{"formula": "[Cu(C₂H₄NO₂)(H₂O)](aq)", "case": "distorted T-shaped, singlet, ligand bound by 1 amine N and 1 carboxyl O; ligand, in any protonation state: glycinate", "xc": "B3LYP-D4/C-PCM with no outer waters", "highest harmonic wavenumber [cm-1]": 3814}
{"formula": "α-gallium nitride", "case": "gallium–nitrogen divacancy, charge +1, spin 1/2, about C1 symmetry, nucleus: N with 4 Ga at 1.95 Å, 2.98 Å from the atom with the most spin", "xc": "r2SCAN on HSE06 geometries", "quadrupole coupling eQVzz/h of ¹⁴N [MHz]": -0.12, "net spin on the atom (in its Voronoi cell) [electrons]": 0.041}
{"formula": "isolated system of one neutral scandium atom and one neutral rhodium atom", "case": "lowest electronic state found, unrestricted calculation", "xc": "scalar-relativistic PBE0", "remark": "unlike r2SCAN's", "net number of unpaired spins (0.45 Å apart)": 2, "net number of unpaired spins (0.5 Å apart)": 2}
{"formula": "lone iridium atom on a free-standing one-layer 1H-MoTe₂ membrane with one missing Te atom in the top face", "xc": "RPBE on r2SCAN+rVV10 geometries", "remark": "not checked against measurements", "barrier to pass through the sheet from where it lands (from above) [eV]": 2.93, "barrier to pass through the sheet from where it lands (from below) [eV]": 0.10}
{"formula": "amorphous InGaZnO4 of low density (5.53 g/cm³)", "case": "O atom (bonded to 1 In, 1 Ga and 2 Zn; to 1 In, 1 Ga and 1 Zn without the defect; 3.92 Å from the defect) at an O vacancy (charge 0; the missing O was bonded to 3 In and 1 Ga; nearest metals In at 2.2 Å, Ga at 2.2 Å, In at 2.4 Å, In at 2.8 Å and In at 3.0 Å)", "xc": "LAK on r2SCAN geometries", "remark": "such values missed their lab check; a learned potential made the glass", "quadrupole coupling C_Q of ¹⁷O [MHz]": 4.44}
{"formula": "adsorbate-free Cu (111) facet", "case": "surface Cu atom (bonded to 9 Cu, and to Se of the adsorbate; 0.1 Å above the adsorbate-free surface's top heavy atom) beside intact adsorbed H2Se, surface coverage 1.14 nm⁻²", "xc": "r2SCAN ΔSCF on r2SCAN+rVV10 geometries", "remark": "its lab check passed, but had no case like this", "core-level Cu 2p3/2 binding energy (from the Fermi level, calibrated to one measured line) [eV]": 932.79, "core-level Cu 2p3/2 binding-energy shift (relative to the substrate's own line) [eV]": -0.02, "initial-state part of the Cu 2p3/2 shift (relative to the substrate's own line) [eV]": 0.00, "final-state (screening) part of the Cu 2p3/2 shift (relative to the substrate's own line) [eV]": -0.02}
{"formula": "substitutional Sn on the Ta site in amorphous Ru₅₀Ta₅₀", "case": "average over sites", "xc": "RPBE on r2SCAN geometries", "remark": "not checked against measurements; a learned potential made the glass; only 2 sites gave a value; sites were chosen for an easy hop of the host's atom", "binding energy to a neighbouring Ta vacancy (positive if they attract) [eV]": 0.24, "barrier to hop into a neighbouring Ta vacancy [eV]": 0.28}
{"formula": "gas-phase reaction TaH5 + HF → TaH4F + H2", "xc": "r2SCAN-D4//PBE0-D3(BJ)", "remark": "not checked against measurements; the reactants first form a complex; the barrier from the reactants' complex may be much higher", "activation enthalpy at 298 K (one step, from separated reactants) [kJ/mol]": -56.2}
{"formula": "a-SiO₂ (4.1 OH/nm²)", "case": "reaction O-H* + MoO2Cl2 → O-MoO2Cl* + HCl at a full inhibitor layer of dichlorodimethylsilane (bound by SiMe2Cl2 + H* → SiC2H6Cl* + HCl; 2.8 per nm²), cell footprint 1.45 nm²", "xc": "ωB97M-V//r2SCAN+rVV10", "remark": "not checked against measurements; one patch of a glass that a learned potential made; the slab has a lower form", "transition-state energy (relative to the separated reactants) [eV]": 0.47, "activation barrier (from the adsorbed state) [eV]": 0.94, "reaction energy (from the separated reactants to the adsorbed products) [eV]": 0.15, "reaction energy (from the separated reactants to the separated products) [eV]": 0.19}
{"formula": "polar orthorhombic Hf₀.₅Zr₀.₅O₂ (space group 29) with a cation-site Ti fraction of 6.25%", "case": "(111) epitaxial film, biaxial strain of -3%, alloy modelled by one Hf₁₅Zr₁₅Ti₂O₆₄ SQS, spatially uniform switching via a tetragonal structure", "xc": "DFT-LDA", "remark": "the same calculation in r2SCAN+rVV10 missed its lab check; real films switch at far lower fields", "intrinsic coercive field from the path's steepest slope (forward) [MV/cm]": 9.8, "intrinsic coercive field from the path's steepest slope (backward) [MV/cm]": 8.5}
{"formula": "amorphous phase of In-Ga-Zn-O with 10:1:1 cation stoichiometry", "case": "In atom (bonded to 6 O; 2.80 Å from the defect) at an O vacancy holding one H (charge -1; as H on metal; the missing O was bonded to 4 In; nearest metals In at 1.7 Å, In at 1.9 Å, In at 2.2 Å, In at 3.1 Å and In at 3.7 Å)", "xc": "LAK on r2SCAN geometries", "remark": "such values missed their lab check, which had only other elements; a learned potential made the glass; it may ionize in a larger cell; metals trap two of the electrons, and in HSE06 such forms are almost never as stable as charge +1", "quadrupole coupling C_Q of ¹¹⁵In [MHz]": 321}
{"formula": "β-Ga2O3", "sg": "C2/m", "case": "C on O's site next to Si on Ga's site, in its lowest form at each charge", "xc": "r2SCAN meta-GGA", "remark": "its two charges lie on unlike sites or axes; not checked against measurements", "transition level above valence band (0/-1) [eV]": 2.85, "pressure coefficient of the transition level's height above the valence band (0/-1) [meV/GPa]": 24, "pressure coefficient of the transition level's depth below the conduction band (0/-1) [meV/GPa]": 21}
{"formula": "gas-phase dissociative electron attachment e⁻ + HfCpMe2 → HfCpMe⁻ + CH3", "xc": "ωB97M-V//ωB97X-D3(BJ)", "remark": "not checked against measurements", "thermochemical threshold energy at 0 K [eV]": 2.75}
{"formula": "H-covered Si(001)-2×1", "case": "reaction Si2H6(g) + H* → Si2H5* + H2(g) (exchange with a surface group; the molecule's Si atom gives one of its own H atoms to the leaving group, and takes the surface's) at a surface Ge atom next to Si, 2.36 nm² cell", "xc": "r2SCAN+rVV10", "Si-Ge distance at the transition state (a bond that the reaction forms) [Å]": 3.82, "Si-H distance at the transition state (a bond that the reaction forms) [Å]": 2.70, "H-H distance at the transition state (a bond that the reaction forms) [Å]": 1.10, "Si-H distance at the transition state (a bond that the reaction breaks, shorter of two) [Å]": 1.55, "Si-H distance at the transition state (a bond that the reaction breaks, longer of two) [Å]": 1.64, "Ge-H distance at the transition state (a bond that the reaction breaks) [Å]": 1.54}
{"formula": "bare Pt(111)", "case": "ordered monolayer of the thiol C12H26S (R-SH → RS* + ½ H2, R = dodecyl), 5 molecules per nm², 1 per cell", "xc": "rev-vdW-DF2", "remark": "this kind of calculation missed its lab check; such changes were mostly too negative", "change in work function on coating [eV]": -2.36}
{"formula": "the gas-phase reaction Si(nPr)Cl3 + NH3 → Si(nPr)Cl2(NH2) + HCl", "xc": "transition-state theory on CCSD(T)//PBE0-D3(BJ)", "remark": "not checked against measurements; the barrier from the reactants' complex may be much higher", "log10 of the rate per molecule in s⁻¹ under 100 Pa of the co-reactant (200 °C)": -4.7, "log10 of the rate per molecule in s⁻¹ under 100 Pa of the co-reactant (300 °C)": -3.5, "log10 of the rate per molecule in s⁻¹ under 100 Pa of the co-reactant (400 °C)": -2.7}
{"formula": "amorphous phase of In-Ga-Zn-O with 1:3:2 cation stoichiometry", "case": "O atom (neighbours Ga at 1.83 Å (which has 4 O), Zn at 1.96 Å (5 O), In at 2.04 Å (4 O); 2.84 Å from the defect) at an O vacancy (charge +1; the missing O was bonded to 2 In, 1 Ga and 1 Zn; nearest metals In at 2.0 Å, In at 2.0 Å, Ga at 2.2 Å, Zn at 2.5 Å and Zn at 3.6 Å)", "xc": "HSE06 on r2SCAN geometries", "remark": "a learned potential made the glass; this form is never the stable one in HSE06", "net s spin on the atom (in its PAW sphere) [electrons]": 0.007, "net p spin on the atom (in its PAW sphere) [electrons]": 0.054}
{"formula": "amorphous Si₃N₄ film surface with NH₂ and NH site densities of 4.3 and 4.3 nm⁻², respectively", "case": "reaction [C4H7O2]* + Ru(EtCp)2 → EtCp* + [C4H7O2]Ru(EtCp) (Ru(EtCp)2 = bis(ethylcyclopentadienyl)ruthenium) at a full inhibitor layer of butanoic acid (bound by nPrCOOH + NH2* → C4H7O2* + NH3; 4.3 per nm²), cell footprint 1.16 nm²", "xc": "ωB97M-V//r2SCAN+rVV10", "remark": "not checked against measurements; from a constrained structure, not a true saddle; its edge-sharing tetrahedra may be unusually reactive; one patch of a glass that a learned potential made; the slab has a lower form", "transition-state energy (relative to the separated reactants) [eV]": 7.40, "activation barrier (from the adsorbed state) [eV]": 8.39}
{"formula": "tungsten disilicide", "sg": "No. 139", "case": "phosphorus displaced off-center from the tungsten lattice site", "xc": "RPBE + defect scattering theory", "remark": "not checked against measurements; only the initial slope, as a whole at.% may add far less", "residual resistivity in the dilute limit (averaged over directions) [μΩ cm per at.%]": 117}
{"formula": "monoclinic zirconia", "case": "Mg replacing Zr, charge -1, spin 1/2, about C1 symmetry, nucleus: Mg with 6 O at 2.02 to 2.23 Å, part of the defect, 2.18 Å from the atom with the most spin", "xc": "HSE06 hybrid DFT", "remark": "this charge is never the stable one; the isotropic part lacks core polarization", "isotropic ²⁵Mg hyperfine coupling a [MHz]": 1.99, "axial ²⁵Mg hyperfine coupling b (A∥ = a + 2b) [MHz]": -0.25}
{"formula": "the reaction Zn(N(CH3)2)(C2H5)* → Zn(C2H5)* + N(CH3)2* on W(110)", "xc": "harmonic transition-state theory on rev-vdW-DF2", "remark": "this method missed its lab check on barriers; no saddle, as the path falls straight to the products", "log10 of the forward rate constant in s⁻¹ (200 °C)": 13.0, "log10 of the forward rate constant in s⁻¹ (300 °C)": 13.1, "log10 of the forward rate constant in s⁻¹ (400 °C)": 13.1, "log10 of the backward rate constant in s⁻¹ (300 °C, per site at unit coverages)": 8.1, "log10 of the reaction probability per collision from the gas (300 °C)": 0.0}
{"formula": "yttrium substituting for aluminum at the 180-degree domain wall on (10-10) in wurtzite AlN", "case": "zigzag IDB* under +2% biaxial strain normal to the polar axis, one defect in charge state 0 per 93 Å² of boundary", "xc": "r2SCAN+rVV10", "remark": "not checked against measurements", "binding energy to the wall (positive if they attract) [eV]": 0.148, "size of its energy difference between the two domains [eV]": 0.000}
{"formula": "gaseous MoCl3(PMe3)⁻", "case": "quintet, anion of: trichloro(trimethylphosphine)molybdenum", "xc": "ωB97X-D3(BJ)", "shortest Mo-Cl distance (center to ligand) [Å]": 2.410, "longest Mo-Cl distance (center to ligand) [Å]": 2.450, "Mo-P distance [Å]": 2.492, "smallest Cl-Mo-Cl angle [degrees]": 95, "largest Cl-Mo-Cl angle [degrees]": 169, "smallest Cl-Mo-P angle [degrees]": 82}
{"formula": "Ta in place of one Si atom 0.6 Å below the Co/Si-terminated CoSi(100) surface", "xc": "RPBE on rescaled rev-vdW-DF2 geometries", "remark": "the same calculation in rev-vdW-DF2 missed its lab check on pure metals; the clean slab may be magnetic", "substitution energy (Ta taken from solid Ta, Si returned to solid Si) [eV]": 0.85}
{"formula": "fluorinated monoclinic HfO2(-111), with 18.3 F per nm²", "case": "reaction Hf* + 4 F* + 2 CH3COOH(g) → Hf vacancy + HfF2(CH3COO)2(g) + 2 HF(g) at a top Hf atom (originally bonded to already come out onto the surface, 6.3 Å from its site, and has 6 F), in a rebuilt form of the surface, 1.31 nm² cell", "xc": "ωB97M-V//r2SCAN+rVV10", "remark": "r2SCAN+rVV10 missed its lab check on which materials etch; the surface has many rebuilt forms, and lower ones may exist; the surface is metastable, as it has a lower form", "overall reaction energy per atom removed [eV]": 2.95}
{"formula": "silver", "sg": "No. 225", "case": "Cu solute–vacancy exchange jump into a neighboring Ag site, jump distance 2.9 Å, fractional displacement (0, 0.5, 0.5)", "xc": "r2SCAN meta-GGA", "remark": "not checked against measurements", "energy barrier [eV]": 0.56}
{"formula": "van der Waals stack of two oppositely oriented PtSe₂ monolayers in the AbC AcB arrangement", "case": "out-of-plane pressure of 2 GPa, stacking labeled bottom to top, anions in uppercase", "xc": "optB86b-vdW", "remark": "not checked against measurements; sensitive to the choice of valence shells", "interlayer spacing between the facing atomic planes [Å]": 2.600}
{"formula": "amorphous In-Ga oxide (In:Ga = 1:5)", "case": "In atom (bonded to 6 O at 2.10 to 2.32 Å), defect-free, quenched sample 2", "xc": "r2SCAN with semicore states", "remark": "such values missed their lab check, which had only other elements; a learned potential made the glass", "quadrupole coupling C_Q of ¹¹⁵In [MHz]": 229}
{"formula": "isolated system of one neutral lithium atom and one neutral barium atom", "case": "lowest state found, E(AB) − E(A) − E(B)", "xc": "scalar-relativistic Hartree-Fock", "remark": "not checked against measurements", "interaction energy (1.4 Å apart) [eV]": 13.48, "interaction energy (1.5 Å apart) [eV]": 9.821, "interaction energy (1.6 Å apart) [eV]": 7.240, "interaction energy (1.8 Å apart) [eV]": 4.169, "interaction energy (2 Å apart) [eV]": 2.643, "interaction energy (2.2 Å apart) [eV]": 1.836}
{"formula": "amorphous ternary oxide containing indium and gallium in a mole ratio of 1 to 1", "case": "In atom (neighbours O at 2.07, 2.13, 2.14 and 2.26 Å; nearest metal Ga at 2.93 Å; 1.91 Å from the defect) at an O vacancy (charge +1; the missing O was bonded to 2 In and 1 Ga; nearest metals Ga at 1.7 Å, In at 1.9 Å, In at 2.7 Å, Ga at 3.1 Å and Ga at 3.3 Å)", "xc": "LAK on r2SCAN geometries", "remark": "not checked against measurements; a learned potential made the glass; the isotropic part lacks core polarization; this form is never the stable one in HSE06", "isotropic ¹¹⁵In hyperfine coupling [MHz]": 1506, "principal ¹¹⁵In hyperfine value (smallest in size) [MHz]": 1440, "principal ¹¹⁵In hyperfine value (middle in size) [MHz]": 1443, "principal ¹¹⁵In hyperfine value (largest in size) [MHz]": 1636}
{"formula": "ZnCl₂* → ZnCl* + Cl* on Rh(111) precovered with 11.9 Zn/nm²", "case": "1.01 nm² of surface per periodic cell", "xc": "RPBE//rev-vdW-DF2", "remark": "the surface itself rearranges; an adsorbed state may be short-lived", "activation barrier from the adsorbed reactant [eV]": 0.00}
{"formula": "a-Al₂O₃ (7.2 OH/nm²)", "case": "reaction SiMe2(tBu)(NMe2) → SiMe2(tBu)* + NMe2* (SiMe2(tBu)(NMe2) = (tert-butyl)(dimethylamino)dimethylsilane), 1.11 nm² periodic slab, gas held at 10 Pa", "xc": "transition-state theory on HSE06-D3(BJ)//r2SCAN+rVV10", "remark": "r2SCAN+rVV10 missed its lab check on sticking probabilities; a lower path may exist; one patch of a glass that a learned potential made; other bonds change too; the slab has a lower form; with estimated vibrations", "log10 of the net rate per site in s⁻¹, ignoring competing reactions (150 °C)": -18.9, "log10 of the net rate per site in s⁻¹, ignoring competing reactions (250 °C)": -16.1, "log10 of the net rate per site in s⁻¹, ignoring competing reactions (350 °C)": -14.1, "log10 of the net rate per site in s⁻¹, ignoring competing reactions (450 °C)": -12.7}